Calculated properties

fluorinated (-111) facet of m-HfO2 carrying 18.3 F per square nanometre, reaction Hf(tfac)2* + 2 F* → Hf vacancy + HfF2(tfac)2(g) (tfac = trifluoroacetylacetonate) at a top Hf atom (originally bonded to 6 F; already out on the surface, 6.3 Å from its lattice site), in a rebuilt form of the surface, 1.31 nm² cell by HSE06-D3(BJ)//r2SCAN+rVV10 (remark: not checked against measurements; crowded by its periodic images; the surface has many rebuilt forms, and lower ones may exist; the surface is metastable, as it has a lower form) => energy change on desorption of the etch product 3.67 eV
alpha-AlF3 (01-12) slab with one surplus AlF3 formula unit on the surface, reaction Al(NH2)* + 2 F* → AlF2(NH2)(g) at the added Al atom (originally bonded to 5 F), 1.92 nm² cell by r2SCAN+rVV10 (remark: not checked against measurements) => energy change on desorption of the etch product 4.00 eV
LaCl3(10-10) slab, reaction La(dmae)2* + Cl* → La vacancy + LaCl(dmae)2(g) (dmae = 2-dimethylaminoethoxide) at a top La atom (originally bonded to 8 Cl), 1.96 nm² cell by RPBE//r2SCAN+rVV10 (remark: not checked against measurements) => energy change on desorption of the etch product 1.47 eV
GaF3(01-12) at its fivefold site, reaction Ga(tfac)* + 2 F* → Ga vacancy + GaF2(tfac)(g) (tfac = trifluoroacetylacetonate) at a top Ga atom (originally bonded to 5 F), 2.01 nm² cell by HSE06-D3(BJ)//r2SCAN+rVV10 (remark: not checked against measurements) => energy change on desorption of the etch product 4.28 eV
CoCl2(10-14) slab with one more CoCl2 unit, reaction Co(OCH3)* + Cl* → CoCl(OCH3)(g) at the added Co atom (originally bonded to 4 Cl), 1.49 nm² cell by rev-vdW-DF2//r2SCAN+rVV10 (remark: not checked against measurements; its electronic state is in doubt) => energy change on desorption of the etch product 1.55 eV